crystal, symmetry, case, method, remark, result, experiment
Si2CGe, "Pmn2_1, orthorhombic", "neutral Si_C, 32-atom host supercell, chemical potentials taken from the elemental phases", PET-MAD-S 1.6 (machine-learned potential), -, formation energy 0.3 eV, -
(11-20) Ti2NCl surface, "P-6m2, hexagonal", film thickness 7.5 Å, DFT-LDA, -, density of states within about 0.2 eV of the Fermi level 0.802 states/eV per atom, -
Sb2Se2Te, "R3m, rhombohedral", "atomically thin sheet, N = 3 layers", SevenNet-0+D3(BJ) (machine-learned potential), -, cleavage energy 0.4 J/m², -
YScN2, P4/mmm, -, r2SCAN+rVV10, -, shear modulus (Hill average) 144.4 GPa; Young's modulus (Hill average) 345.3 GPa; energy of mixing from ScN and YN in the Fm-3m structure 92.40 meV/atom; Poisson's ratio (Hill average) 0.196; longitudinal speed of sound in a polycrystal 8.623 km/s; transverse speed of sound in a polycrystal 5.304 km/s, -
Ga3Al2Sb5, "I-4m2, tetragonal", "Bi_Sb (next to 4 Al), Bi doping level: 20%", r2SCAN+rVV10, -, calculated widest gap near the Fermi level 0.560 eV; calculated gap between filled and empty levels 0.560 eV, "Al0.4Ga0.6Sb (alloy, F-43m): band gap 1.16 eV (300 K, cast ingot, p-type 8.6e17 to 2.8e18 cm-3, optical)"
(0 1 0) Cd3ZnSe2Te2 surface, "Cm, monoclinic", film thickness 6.6 Å, DFT (PBE), -, mean distance to the nearest neighbour 2.608 Å; distance between the film's outermost nuclei 5.076 Å; shortest distance between two atoms 2.425 Å, -
(0 1 0) SrSnO2 surface, "P2_1/m, monoclinic", film thickness 4.4 Å, HSE06@PBE, -, calculated band gap 3.0 eV, -
SnPb2Si3Ge6, Cm, -, PET-OMAD-S (machine-learned potential), -, shear modulus (Hill average) 26.74 GPa; Young's modulus (Hill average) 69.19 GPa; highest zone-centre vibration of the computed cell 369.2 cm⁻¹; energy of mixing from SnSiGe2 and PbSiGe2 in the Cm structure 5.569 meV/atom, -
HfSn3S4Se4, "Pm, monoclinic", "atomically thin sheet, N = 2 layers", DFT (PBE), doubtful, ionization energy 5.8 eV, -
WMo3Te3S2Se3, "Pm, monoclinic", -, rev-vdW-DF2, -, calculated band gap 0.7 eV, -
gallium selenide, -, "As_Se in a sheet, As doping level: 25%", PBE+D3(BJ), doubtful, work function 5.2 eV, -
(1 0 1) LaRu2P2 surface, "I4/mmm, tetragonal", film thickness 11.3 Å, PET-OMat-S (machine-learned potential), -, surface energy 1.5 J/m², -
TaNbS2Se2, "Cm, monoclinic", "atomically thin sheet, 1-layer slab", PBE+D3(BJ), -, density of states within about 0.2 eV of the Fermi level 0.714 states/eV per atom, -
(10-10) wurtzite indium phosphide surface, "P6_3mc, hexagonal", film thickness 3.6 Å, HSE03, -, electron affinity 3.4 eV, InP (F-43m): electron affinity 4.4 eV (300 K)
TaW6, "I4/mmm, tetragonal", -, PET-MAD-S 1.6 (machine-learned potential), -, volume 16 Å³ per atom, -
Ga2PAs, "P3m1, trigonal", "Sn_Ga (site 4 of 6), 1/18 substitution", r2SCAN meta-GGA, -, lattice constant a 3.967 Å; lattice constant c 19.29 Å; mean distance from the doped site to its 4 nearest neighbours 2.545 Å; change in volume per atom 2.072 %, -